[PBEsol on r2SCAN geometries] tantalum disilicide in P6₂22, hexagonal, tantalum-site niobium (NbTa) (remark: not checked against measurements): heat of solution of niobium (references: bulk Nb and bulk Ta) = -0.24 eV
[RPBE//r2SCAN+rVV10] amorphous SiO₂ surface bearing 4.1 OH per square nanometer, etch step (*O)3SiF + HCl(g) + NH3(g) → (*O)2SiClF + *OH + NH3(g) (HCl breaking the Si-O back bond, with NH3 as the proton's relay), at the Si atom initially bonded to one F (1.58 Å) and three O (1.60, 1.61, 1.63 Å), 1.63 Å bond cleaved, 1.45 nm² surface cell (remark: r2SCAN+rVV10 missed its lab check on barriers; a higher saddle may lie on the way; one patch of a glass that a learned potential made; one site of one small amorphous model; the reference surface relaxed to a lower form; the saddle covers only a later part of the step; the saddle covers only part of the step; the surface is metastable, as it has a lower form): reverse activation energy relative to the adsorbed products = 1.81 eV
[DD-PBE0 on HSE06 geometries] 4H-SiC in P63mc, vanadium (V, which isn't a vacancy) on Si's site next to interstitial F, 4H polytype, charge -1, spin 1/2, on the hexagonal site of Si, about Cs symmetry, nucleus: Si with 1 F at 1.88 Å and 4 C at 1.91 to 1.94 Å, 3.08 Å from the atom with the most spin, mean of 2 alike (remark: a mean over unlike nuclei or directions): net spin within the atom's Voronoi cell = 0.009 electrons
[DFT (PBEsol)] N impurity in a Σ5(001) twist boundary of FCC Ir, solute concentration per unit boundary area: 1.35 nm⁻² (remark: the same calculation in r2SCAN missed its lab check): solute segregation energy from its most stable site in bulk Ir to the most favourable segregation site (negative for exothermic segregation) = -1.70 eV
[r2SCAN+rVV10] SrO-terminated tetragonal SrTiO₃(001), initially bare, with 2.5 O per nm² each replaced by 2 F, reaction O(surface) + F2(g) → 2 F(surface) + 1/2 O2(g), simulation cell with a 1.21 nm² cross-section parallel to the surface (remark: not checked against measurements): coverage-averaged reaction energy, 0 → this coverage = -5.78 eV
[DFT (r2SCAN)] non-crystalline In–Ga–Zn oxide with [In]:[Ga]:[Zn] = 1:3:2, O atom (bonded to 2 Ga and 1 Zn; 3.62 Å from the defect) at interstitial H (charge -1; as H on metal; nearest metals Ga at 1.8 Å, Zn at 1.8 Å, Zn at 2.8 Å, In at 2.9 Å and Ga at 3.1 Å) (remark: not checked against measurements; a learned potential made the glass; usually not the lowest form at this charge; without the cell's charged background, about 0.2 eV higher per unit of positive charge; with the core hole its sign may differ): initial-state O 1s binding energy relative to the average for oxygen in the defect-free film = -0.22 eV, initial-state O 1s core-level shift (CLS) from the same atom's binding energy in the pristine structure = 0.06 eV
[r2SCAN+rVV10] unsupported 4-cation-layer slab model of the (100) surface of cubic fluorite CeO₂ (Fm-3m), zero adsorbate coverage (remark: not checked against measurements): surface stress f along the 5.43 Å cell axis (f > 0 for tension) = 1.17 N/m, in-plane surface stress normal to the 5.43 Å lattice vector (positive = tensile) = 1.17 N/m, shear surface stress along the 5.43 Å cell edge (absolute value) = 4.07 N/m
[ωB97M-V/SMD//B3LYP-D4] aqueous Si-Si bond oxidation reaction SiH₂F-SiH₃ + H₂SO₅ (cluster model of silicon), stepwise oxidation mechanism, with 3 additional explicit waters, etchant as a preformed complex at 1 M (remark: this method missed its lab check): ΔE_elec of the reactant complex vs. separated reactants = -26.4 kJ mol⁻¹, E_el(TS1) − E_el(separated reactants) for Si–O bond formation with H transfer = 25.5 kJ mol⁻¹, electronic energy of the intermediate adduct with respect to the isolated reactants = 13.2 kJ mol⁻¹, electronic energy of the second transition state relative to the separated reactants (Si-O forms, Si-Si breaks, O-O breaks and 2 H transfers) = 48.5 kJ/mol, E_elec(PC) rel. to isolated reactants = -572.1 kJ mol⁻¹
[r2SCAN + T-matrix and Boltzmann transport] monoclinic HfO2 in P21/c, interstitial As, charge +3, no free-carrier scattering, averaged over directions (remark: this method missed its lab check on dopants that give free carriers; the defect's scattering is probably a little low; the host's anharmonic force constants fit less well than usual): 300 K lattice thermal conductivity at a defect density of 1E17 cm-3 = 13.0 W/m-K, 300 K lattice thermal conductivity at a defect density of 1E18 cm-3 = 13.0 W/m-K, lattice thermal conductivity at room temperature for a defect concentration of 1 × 10¹⁹ cm⁻³ = 12.5 W/m-K, κ_ph (T = 300 K, N_def = 1 × 10²⁰ cm⁻³) = 9.56 W/m-K, lattice thermal conductivity at room temperature for a defect concentration of 1 × 10²¹ cm⁻³ = 4.78 W/m-K
[r2SCAN on r2SCAN+rVV10 geometries] clean (111) surface of copper, surface Cu atom (bonded to 9 Cu, and to Cl of the adsorbate; level with the adsorbate-free surface's top heavy atom; one of 3 alike) beside the adsorbed product of the step TaCl5 → TaCl4* + Cl*, surface concentration Γ = 1.14 nm⁻² (remark: the product may have lower forms): ground-state q_Bader(Cu) = 0.14 e, atoms-in-molecules (AIM) charge on Cu with the core vacancy present and its charge counted = 0.64 e, difference between the highest and lowest initial-state Cu 2p3/2 shifts of like atoms = 0.14 eV
[DFT (r2SCAN)] cobalt monosilicide in P2₁3, cubic, freestanding 3.07 nm thick membrane with (100) surface orientation, made, 56 atomic layers thick, Co/Si termination on both sides, each cut 1.32 Å above the adjacent Co/Si layer, at 300 K, current ∥ the less conductive in-plane <100> axis, atomic-sphere projection (remark: magnetic here, unlike the bulk, perhaps spuriously; functionals differ widely on its moments): layer-resolved ballistic conductance fraction (layer 25 from the top, Si plane) = 0.1 %, layer-resolved ballistic conductance fraction (layer 26 from the top, Co plane) = 1.6 %, layer-resolved ballistic conductance fraction (layer 27 from the top, Co plane) = 1.5 %, layer-resolved ballistic conductance fraction (layer 28 from the top, Si plane) = 0.1 %, layer-resolved ballistic conductance fraction (layer 29 from the top, Si plane) = 0.1 %, layer-resolved ballistic conductance fraction (layer 30 from the top, Co plane) = 1.5 %
[DFT-LDA] bilayer of WSiGeN4 (N-Si-N-W-N-Ge-N from the bottom) in AbBcBbA BaAcAaB stacking, anion positions in capital letters, lowest atomic plane first (remark: not checked against measurements): perpendicular distance between facing atomic planes of neighbouring layers = 2.776 Å, electrostatic potential offset between vacuum plateaus (top minus bottom) = -1078.4 mV, interlayer shear phonon frequency with the layers treated as rigid = 21.1 cm^-1, interlayer breathing mode frequency in the rigid-layer approximation = 26.3 cm^-1